Computed values

According to LAK on r²SCAN geometries, a Zn atom (neighbours O at 1.88, 1.93, 1.98 and 2.32 Å; nearest metal In at 2.80 Å; 4.78 Å from the defect) at an O vacancy holding one H (charge 0; as H on metal; the missing O was bonded to 2 In and 2 Zn; nearest metals Zn at 1.7 Å, Zn at 1.7 Å, In at 2.7 Å, Ga at 3.0 Å and In at 3.2 Å) in InGaZnO$_{4}$ (amorphous, quench rate = 270 K/ps) (remark: not checked against measurements; a learned potential made the glass; the structure isn't a minimum in HSE06; it may ionize in a larger cell; the isotropic part lacks core polarization; this form is never the stable one in HSE06) has a ⁶⁷Zn Fermi contact coupling constant of -5.4 MHz, a ⁶⁷Zn hyperfine tensor eigenvalue closest to zero of 7.3 MHz, a ⁶⁷Zn hyperfine coupling A$_{yy}$ (intermediate-magnitude principal value) of -9.2 MHz and a zinc-67 principal hyperfine parameter A of largest magnitude of -14.3 MHz.